crystal & symmetry & system & method & remark & log10 of the vacancies per host atom needed to trap half of the Br (100 °C) & log10 of the vacancies per host atom needed to trap half of the Br (400 °C) & log10 of the vacancies per host atom needed to trap half of the Br (800 °C) \\
\hline
Ni₃Si & Pm3̄m, cubic & Br bound to the Ni vacancy & r²SCAN & not checked against measurements; the small cell strains the interstitial, raising its energy & -61.2 & -33.9 & -21.2 \\